formula & space group & system & theory & electronic part of the relative permittivity after widening the bandgap to that of HSE06 & ε_static (Eg widened to the HSE06 value) \\
\hline
K3Cu3P2 & R-3m, no. 166 & carriers: electrons & PBEsol, with the gap widened to HSE06's & 6.5 & 11.3 \\
PbI2 & P63/mmc & carriers: electrons & PBEsol, with the gap widened to HSE06's & 5.4 & 11.3 \\
BeO & F-43m, no. 216 & carriers: holes & PBEsol, with the gap widened to HSE06's & 2.9 & 6.9 \\
Hg5As2I4 & I-4, no. 82 & carriers: electrons & PBEsol, with the gap widened to HSE06's & 6.9 & 20.5 \\